Simulation summary

## ZnZr₂ScO in P4/mmm
r2SCAN meta-GGA results
permittivity at 633 nm (ε1): 3.9
permittivity at 633 nm (ε2): 20

## Na2C2O4 in P21/c
HSE06 hybrid DFT results
theoretical band gap: 5.18 eV

## SnCoSe₃ in P2₁/m
r2SCAN+rVV10 results
interband ε2 (3 eV): 12
interband ε2 (5 eV): 7.5

## Pd₇Mg₃P₄ in C2/m
r2SCAN meta-GGA results
width of hyperbolic range: 0.00 eV
mean interband ε2 from 800 to 2500 nm: 36

## AlGaCdSe₃S in P1
r2SCAN+rVV10 results
energy of formation: -0.88 eV/atom

## C₈H₄O₈Pb₂ in P1̄
r2SCAN+rVV10 results
energy of formation: -0.83 eV/atom

## AgAsS₂ in C2/c
r2SCAN meta-GGA results
mean electron mass: 0.37 m_e

## CaFeIr in Imma
r2SCAN meta-GGA results
log moment slope with log volume: 0.61
hydrostatic bulk modulus: 118 GPa

## GaLa₂NaS₅ in Cmc2₁
r2SCAN meta-GGA results
field gradient Vzz (Na): 0.03 ×10²¹ V/m²
field gradient's asymmetry (Na): 0.65
quadrupole coupling size (Na): 0.076 MHz
highest NQR line (Na): 0.041 MHz
field gradient Vzz (Ga): -0.69 ×10²¹ V/m²
field gradient's asymmetry (Ga): 0.32

## MoCsBr₆ in C2/c
r2SCAN+U+rVV10 results
electrons per atom (filled shells, Cs 5p): 6.0
band centre from the valence band top (filled shells, Cs 5p): -6.71 eV
electrons per atom (filled shells, Mo 4d): 4.6
electrons per atom (filled shells, Br 4p): 5.3
band centre from the valence band top (filled shells, Br 4p): -1.77 eV

## Sn₄Sb₃Se in Cmmm
r2SCAN+rVV10 results
plasma frequency: 6.44 eV
rms Fermi velocity: 11.6 ×10⁵ m/s
resistivity times mean free path: 14.2 ×10⁻¹⁶ Ω m²
lowest plasma frequency: 6.24 eV
highest plasma frequency: 6.80 eV
resistivity times mean free path along best axis: 13.6 ×10⁻¹⁶ Ω m²

## Al₂RuNi in P4/mmm
r2SCAN meta-GGA results
nearest neighbours (Ni–Al): 2.54 Å
nearest neighbours (Ru–Al): 2.54 Å

## TiThBa₂S₆ in C2/m
r2SCAN+rVV10 results
quadrupole coupling size (Th): 463 MHz
highest NQR line (Th): 128 MHz
field gradient Vzz (Ti): 0.35 ×10²¹ V/m²
field gradient's asymmetry (Ti): 0.70
quadrupole coupling size (Ti): 2.08 MHz
highest NQR line (Ti): 0.422 MHz

## K2SnP2 in Ibam
r2SCAN+rVV10 results
theoretical least direct gap: 1.71 eV
theoretical band gap with spin-orbit coupling: 1.61 eV

## Te2Se in R3m
r2SCAN+rVV10 results
bulk over shear modulus: 2.10
longitudinal sound speed: 2.77 km/s
transverse sound speed: 1.49 km/s
mean sound speed: 1.67 km/s
Debye temperature: 158 K
minimum lattice thermal conductivity: 0.32 W/(m K)

## VSrP in P4/nmm
r2SCAN+rVV10 results
states at the Fermi level: 0.20 per eV per atom

## Co₂CaSiB in I4mm
r2SCAN meta-GGA results
elastic constant (C11): 240 GPa
elastic constant (C12): 75.8 GPa
elastic constant (C13): 51.2 GPa
elastic constant (C33): 76.8 GPa
elastic constant (C44): 77.1 GPa
elastic constant (C66): 120 GPa

## PdCuNa₂F₈ in Cmmm
r2SCAN shifted to the HSE06 gap results
refractive index at 589 nm (along a): 1.61
refractive index at 589 nm (along b): 1.54
refractive index at 589 nm (along c): 1.75

## SrLa2Bi9 in P4/mmm
r2SCAN+rVV10 results
bulk modulus: 55 GPa

## RuFeY₂Si₂ in P4̄m2
r2SCAN meta-GGA results
remark: metallic, and in good metals electrons carry most of the heat
bulk over shear modulus: 1.88
longitudinal sound speed: 5.50 km/s
transverse sound speed: 3.07 km/s
mean sound speed: 3.42 km/s
Debye temperature: 384 K
minimum lattice thermal conductivity: 0.92 W/(m K)

## BiRbF₆ in R3̄
r2SCAN meta-GGA results
shear modulus: 9.9 GPa
Young's modulus: 25.0 GPa
Poisson ratio: 0.26
density: 5.07 g/cm³
hydrostatic bulk modulus: 17.1 GPa
universal anisotropy index: 1.3

## Cu₃Si in Cmcm
r2SCAN meta-GGA results
energy of formation: -0.06 eV/atom
experimental value: Cu3Si (phase not stated): formation enthalpy = -13.6 kJ/mol

## HfThBa₂O₆ in I4/m
r2SCAN shifted to the HSE06 gap results
refractive index at long wavelengths: 1.98
electronic permittivity: 3.93
refractive index at 589 nm: 2.02
birefringence at long wavelengths: 0.025
birefringence at 589 nm: 0.027
Abbe number: 42

## ordered Ag₂In₀.₅Ga₀.₅ in Cmcm
r2SCAN meta-GGA results
absorption of a small sphere in water (400 to 700 nm): 10 μm²/μm³
absorption of a small sphere in water (700 to 1350 nm): 2.8 μm²/μm³

## Heusler SnCuRh₂ in Fm3̄m
r2SCAN meta-GGA results
interband ε2 (0.5 eV): 16
interband ε2 (0.75 eV): 20
interband ε2 (1 eV): 23
interband ε2 (1.25 eV): 25
interband ε2 (1.5 eV): 24
interband ε2 (2 eV): 19

## C₁₇H₁₄O in P1̄
r2SCAN+rVV10 shifted to the HSE06 gap results
refractive index at 589 nm (at 20° from b): 1.62
refractive index at 589 nm (at 22° from c): 2.02
refractive index at 589 nm (at 26° from a): 2.18

## Cu3RuF8 in C2
HSE06 hybrid DFT results
sizes of the largest moments within atomic spheres (Cu): 0.81 μB
sizes of the largest moments within atomic spheres (Ru): 0.65 μB

## AgYBaTe₃ in C2/m
r2SCAN+rVV10 results
energy of formation: -1.43 eV/atom

## GaPt₄Mn₃ in I4/mmm
r2SCAN meta-GGA results
resistivity times mean free path along worst axis: 25.3 ×10⁻¹⁶ Ω m²

## FeP₄O₁₂ in Pnma
r2SCAN+U results
electrons per atom (filled shells, Fe 3d): 5.5
band centre from the valence band top (filled shells, Fe 3d): -5.66 eV
electrons per atom (filled shells, P 3p): 1.1
band centre from the valence band top (filled shells, P 3p): -5.72 eV
electrons per atom (filled shells, O 2p): 5.0
band centre from the valence band top (filled shells, O 2p): -2.88 eV

## BiZrMg₁₄ in P6̄m2
r2SCAN meta-GGA results
volume: 22.9 Å³/atom

## In₅PdSc₆ in Cmmm
r2SCAN meta-GGA results
elastic constant (C11): 121 GPa
elastic constant (C12): 34.7 GPa
elastic constant (C13): 74.2 GPa
elastic constant (C22): 119 GPa
elastic constant (C23): 73.0 GPa
elastic constant (C33): 100 GPa